DFT results

O dangling bond backed by one Si near the interface of SiO2 on Si0.5Ge0.5(001) with the in-plane lattice constant of Si, 5.3 Å into the amorphous SiO2 from interface 1, total charge 0, reaction: O-H + H′2 → O-H′ + HH′ by RPBE (remark: one path at one site in one model; the reactants have a lower arrangement; the same calculation in HSE06 missed its lab check) => energy of the reaction's starting structure, taking the isolated uncharged passivated site plus H2 in vacuum as zero 0.38 eV